DFT results

At the PET-OMat, quasi-harmonic to first order (on a structure that the potential relaxed and DFT didn't) level, MgNiF4 (space group Cmmm) shows a mean linear thermal expansion at 300 K by a learned potential of 11.4 10⁻⁶/K, a mean linear thermal expansion from 300 to 1000 K by a learned potential of 13.5 10⁻⁶/K, a mean Grüneisen parameter at 300 K by a learned potential of 1.07, a thermal expansion along a at 300 K by a learned potential of 17.0 10⁻⁶/K, a thermal expansion along b at 300 K by a learned potential of 17.3 10⁻⁶/K and a thermal expansion along c at 300 K by a learned potential of -0.3 10⁻⁶/K. According to a learned potential, quasi-harmonic to first order, on a structure that the potential relaxed and DFT didn't, Nd3LuN3 (space group Pm-3m) has a mean linear thermal expansion at 300 K by a learned potential of 8.8 10⁻⁶/K, a mean linear thermal expansion from 300 to 1000 K by a learned potential of 9.6 10⁻⁶/K, a mean Grüneisen parameter at 300 K by a learned potential of 1.56, a thermal pressure coefficient at 300 K by a learned potential of 3.27 MPa/K, a thermal expansion along a at 300 K by a learned potential of 8.8 10⁻⁶/K and a thermal expansion along b at 300 K by a learned potential of 8.8 10⁻⁶/K. Experimentally, MoAlSi (TaSi2 type, P6222) has a linear thermal expansion coefficient of 10.8 10⁻⁶/K (along c, mean up to 800 C, X-ray lattice parameters). According to PET-OMAD, quasi-harmonic to first order (on a structure that the potential relaxed and DFT didn't), MoAlSi (space group P3_212) has a mean linear thermal expansion at 300 K by a learned potential of 8.1 10⁻⁶/K, a mean linear thermal expansion from 300 to 1000 K by a learned potential of 9.0 10⁻⁶/K, a mean Grüneisen parameter at 300 K by a learned potential of 1.63, a thermal expansion along a at 300 K by a learned potential of 9.0 10⁻⁶/K, a thermal expansion along b at 300 K by a learned potential of 9.0 10⁻⁶/K and a thermal expansion along c at 300 K by a learned potential of 6.4 10⁻⁶/K. According to PET-OMAD, quasi-harmonic to first order (on a structure that the potential relaxed and DFT didn't), zinc silicon arsenide (ZnSiAs2) (space group P-4m2) has a mean linear thermal expansion at 300 K by a learned potential of 4.5 10⁻⁶/K, a mean linear thermal expansion from 300 to 1000 K by a learned potential of 5.2 10⁻⁶/K, a mean Grüneisen parameter at 300 K by a learned potential of 0.55, a thermal expansion along a at 300 K by a learned potential of 6.7 10⁻⁶/K, a thermal expansion along b at 300 K by a learned potential of 6.7 10⁻⁶/K and a thermal expansion along c at 300 K by a learned potential of 0.1 10⁻⁶/K. According to a learned potential, quasi-harmonic to first order, on a structure that the potential relaxed and DFT didn't, RhTeBr (space group Pnma) has a mean linear thermal expansion at 300 K by a learned potential of 10.7 10⁻⁶/K, a mean linear thermal expansion from 300 to 1000 K by a learned potential of 11.0 10⁻⁶/K, a mean Grüneisen parameter at 300 K by a learned potential of 1.05, a thermal pressure coefficient at 300 K by a learned potential of 1.75 MPa/K, a thermal expansion along a at 300 K by a learned potential of 17.7 10⁻⁶/K and a thermal expansion along b at 300 K by a learned potential of 0.9 10⁻⁶/K. According to PET-OMat, quasi-harmonic to first order (on a structure that the potential relaxed and DFT didn't), Zn2NiGeO5 (space group Cm) has a mean linear thermal expansion at 300 K by a learned potential of 10.6 10⁻⁶/K, a mean linear thermal expansion from 300 to 1000 K by a learned potential of 12.2 10⁻⁶/K and a mean Grüneisen parameter at 300 K by a learned potential of 1.43. According to a learned potential, quasi-harmonic to first order, on a structure that the potential relaxed and DFT didn't, Zr11OsSb4 (space group I422) has a mean linear thermal expansion at 300 K by a learned potential of 8.8 10⁻⁶/K, a mean linear thermal expansion from 300 to 1000 K by a learned potential of 9.0 10⁻⁶/K, a mean Grüneisen parameter at 300 K by a learned potential of 1.67, a thermal pressure coefficient at 300 K by a learned potential of 3.07 MPa/K, a thermal expansion along a at 300 K by a learned potential of 8.0 10⁻⁶/K and a thermal expansion along b at 300 K by a learned potential of 8.0 10⁻⁶/K. According to a learned potential, quasi-harmonic to first order, on a structure that the potential relaxed and DFT didn't, Zr3W2Al3B (space group P6_3/mcm) has a mean linear thermal expansion at 300 K by a learned potential of 5.9 10⁻⁶/K, a mean linear thermal expansion from 300 to 1000 K by a learned potential of 6.5 10⁻⁶/K, a mean Grüneisen parameter at 300 K by a learned potential of 1.31, a thermal pressure coefficient at 300 K by a learned potential of 2.88 MPa/K, a thermal expansion along a at 300 K by a learned potential of 6.7 10⁻⁶/K and a thermal expansion along b at 300 K by a learned potential of 6.7 10⁻⁶/K.